Simulation summary

Sc2Ti2Sn2O (I4/mmm), (100) surface, 8.2 Å film / PBEsol / WF: 3.63 eV
La3CoAl3Sn2 (P-62m), (10-10) surface, 6.4 Å film / HSE06 / WF: 3.57 eV
S₂Se₂VZr (No. 10), ultrathin sheet, 1 layer thick / rev-vdW-DF2 / WF: 5.73 eV
Tl₃Yb, (111) thin film, ca. 8 Å thick, outermost thallium exchanged for platinum / PBEsol (remark: doubtful) / WF: 3.95 eV
Au₄Cu (No. 87), (100) face, t_film = 9.6 Å / HSE06 / WF: 4.86 eV
NSiZr₃ (No. 63), (100) face, t_film = 3.4 Å / HSE06 / WF: 3.17 eV
CNTaTi (No. 160), (11-20) face, t_film = 9.2 Å / PBEsol / WF: 3.69 eV
Pd₃Ta (No. 11), (100) face, t_film = 9.5 Å / PBEsol / WF: 4.90 eV
Al₆NiZn₂ (No. 189), (10-10) face, t_film = 11.9 Å / PBEsol / WF: 4.48 eV
HfN₂Zr₃ (No. 38), (010) face, t_film = 3.8 Å / HSE06 / WF: 3.51 eV
Au₂La (No. 74), (110) face, t_film = 9.8 Å / r2SCAN / WF: 3.33 eV
GaHf₃Sb₂Zr₃ (No. 189), (10-10) face, t_film = 13.0 Å / r2SCAN / WF: 3.67 eV
MnTiW₂ (No. 216), (110) face, t_film = 10.8 Å / optB86b-vdW / WF: 4.88 eV
HfInPd (No. 189), (10-10) face, t_film = 6.6 Å / PBEsol / WF: 4.25 eV
Zr6C2O (Pnnm), (010) surface, 11.3 Å film / PBEsol / WF: 3.06 eV
AsLa₂Te (No. 166), (10-10) face, t_film = 11.4 Å / HSE06 / WF: 3.32 eV
Ge₂La₃Pt₄ (No. 12), (110) face, t_film = 8.0 Å / r²SCAN+SOC / WF: 3.35 eV
MoNiRu, (010) thin film, film thickness ~8 Å, plane indexed on the ordered lattice, Co replacing the outermost Ni atoms / PBEsol / WF: 4.94 eV
AuCu₂ (No. 139), (110) face, t_film = 4.3 Å / HISS+SOC / WF: 4.98 eV
In₄Mg₅Pd₄ (No. 87), (110) face, t_film = 8.6 Å / vdW-DF2 / WF: 3.82 eV
Al₃Nb₂Rh (No. 194), (10-10) face, t_film = 9.0 Å / PBEsol / WF: 3.96 eV
GaGeInTe₃ (No. 156), (11-20) face, t_film = 8.4 Å / WC / WF: 4.42 eV
AgAu₂SrZn₂ (No. 164), (10-10) face, t_film = 3.9 Å / HSE06 / WF: 4.27 eV
AuCu₅ (No. 65), (100) face, t_film = 7.3 Å / PBEsol (remark: doubtful: the k-mesh, or the interpolation on it, may be too coarse) / WF: 4.79 eV
AlZnZr₂ (No. 139), (100) face, t_film = 4.3 Å / r2SCAN / WF: 3.55 eV
Heusler GaNi₂Zr (No. 225), (110) face, t_film = 10.7 Å / BEEF-vdW / WF: 4.10 eV
CGa₂V₆, (101) thin film, around 9 Å in thickness, indices relative to the ordered structure's axes / PBEsol / WF: 4.35 eV
IrNiSi (No. 216), (110) face, t_film = 15.4 Å / r2SCAN / WF: 5.05 eV
BaInPt₂ (No. 166), (11-20) face, t_film = 9.3 Å / r2SCAN / WF: 3.48 eV
SnMoSe3Te (Pm), sheet, 1 layer / HSE12s (remark: doubtful) / WF: 5.67 eV
Pd₃Ta₂ (No. 139), (110) face, t_film = 4.0 Å / r2SCAN / WF: 4.24 eV
Y2Co3Ge (P63/mmc), (10-10) surface, 13.4 Å film / HSE12s (remark: doubtful: the cells may be in different spin or electronic states, so their differences needn't come from the stated change) / WF: 2.91 eV